crystal	space group	method	optical reflectivity R at 450 nm [%]	optical reflectivity R at 550 nm [%]	optical reflectivity R at 633 nm [%]	optical reflectivity R at 650 nm [%]
RuNiMgSc	F-43m, #216	r²SCAN	41	46	60	60